[the study of a defect (r2SCAN, against HSE06's band edges)] Mg2GaSbN4 in Pmn21, interstitial Mg: defect's formation energy in mid-gap, under the growth that favours it = 1.85 eV, interstitial's formation energy in mid-gap, from its element = 0.36 eV
[the study of a defect (r2SCAN+rVV10, against HSE06's band edges)] Ag1 Sb1 Se1 in Pnma, bromine at an interstitial site: defect's formation energy in mid-gap, under the growth that favours it = 1.48 eV, interstitial's formation energy in mid-gap, from its element = 0.40 eV
[the study of a defect (r2SCAN, against HSE06's band edges)] As1 Mg1 P1 Si1 in I212121, copper at an interstitial site: defect's formation energy in mid-gap, under the growth that favours it = 1.12 eV, interstitial's formation energy in mid-gap, from its element = 0.92 eV
[the study of a defect (r2SCAN, against HSE06's band edges)] Hf1 O4 Ti1 in P21212, fluorine at an interstitial site: defect's formation energy in mid-gap, under the growth that favours it = 2.47 eV, mid-gap cost of interstitial F from its element = -0.32 eV
[the study of a defect (r2SCAN, against HSE06's band edges)] chalcopyrite AgInS2 in I-42d, Ti on Ag's site: defect's formation energy in mid-gap, under the growth that favours it = 1.46 eV
[the study of a defect (r2SCAN, against HSE06's band edges, with one trapped carrier's self-interaction removed)] Al1 Cu1 Te4 Zn2 in I-42m, antimony-for-tellurium substitution: defect's formation energy in mid-gap, under the growth that favours it = 0.55 eV
[the study of a defect (r2SCAN, against HSE06's band edges)] orthorhombic YF3 in Pnma, interstitial Cu: defect's formation energy in mid-gap, under the growth that favours it = 3.28 eV, interstitial's formation energy in mid-gap, from its element = 3.28 eV
[the study of a defect (r2SCAN+rVV10, against HSE06's band edges, with one trapped carrier's self-interaction removed)] Cd1 Mg1 Te2 in P-4m2, arsenic-for-tellurium substitution: defect's formation energy in mid-gap, under the growth that favours it = 0.56 eV
[the study of a defect (r2SCAN, against HSE06's band edges)] BeCdGe2As4 in I-4, interstitial Zn: defect's formation energy in mid-gap, under the growth that favours it = 2.42 eV, interstitial's formation energy in mid-gap, from its element = 1.96 eV
[the study of a defect (r2SCAN+rVV10, against HSE06's band edges, with one trapped carrier's self-interaction removed)] Mg1 Te5 Zn4 in P3m1, lithium-for-zinc substitution: defect's formation energy in mid-gap, under the growth that favours it = -0.10 eV
[the study of a defect (r2SCAN+rVV10, against HSE06's band edges)] Ga4SnSb2Te in I-42m, interstitial H: defect's formation energy in mid-gap, under the growth that favours it = 1.69 eV
[the study of a defect (r2SCAN+rVV10, against HSE06's band edges)] Al3 In1 Sb4 in P-43m, chromium-for-indium substitution: defect's formation energy in mid-gap, under the growth that favours it = 1.50 eV
[the study of a defect (r2SCAN, against HSE06's band edges, with one trapped carrier's self-interaction removed)] Br1 Ce1 N1 in P4/nmm, sodium at an interstitial site: defect's formation energy in mid-gap, under the growth that favours it = 0.39 eV, interstitial's formation energy in mid-gap, from its element = -1.08 eV
[the study of a defect (r2SCAN, against HSE06's band edges)] Ag2 Ga2 S3 Se1 in C2, germanium-for-selenium substitution: defect's formation energy in mid-gap, under the growth that favours it = 2.00 eV, defect's formation energy in mid-gap on its cheapest site, under the growth that favours it = 2.00 eV
[the study of a defect (r2SCAN, against HSE06's band edges)] Ba1 O13 Ti6 in P-1, aluminum-for-titanium substitution: defect's formation energy in mid-gap, under the growth that favours it = 0.62 eV
[the study of a defect (r2SCAN, against HSE06's band edges)] Ge1 O8 Sn3 in Immm, lithium at an interstitial site: defect's formation energy in mid-gap, under the growth that favours it = -0.42 eV, interstitial's formation energy in mid-gap, from its element = -2.72 eV